Calculated properties

At the HSE06-D3(BJ)//r2SCAN+rVV10 level, the reaction O-SiH2(NHtBu)* + N2O → O-SiH(NHtBu)(OH)* + N2 (oxidant's insertion; following O-H* + SiH2(NHtBu)2 → O-SiH2(NHtBu)* + tBuNH2; the grafted Si is bonded to one O of the surface) on (101)-oriented alpha-cristobalite SiO2 with a silanol number of 4.9 OH/nm2 (all single silanols) (lateral cell size 1.63 nm²) shows a post-reaction slab LUMO (vs. vacuum, any volatile product removed) of -1.06 eV.
At the r2SCAN+rVV10 level, the etch step (*Ge)GeBr3 → *GeBr + GeBr2(g) (GeBr2 leaving) on Ge(111), with one H on each top Ge atom (1.25 nm² cell) (remark: its k-points omit Γ, so the gap may be too wide) shows an E_LUMO of the reacted slab (E_vac = 0, any gas product removed) of -3.49 eV.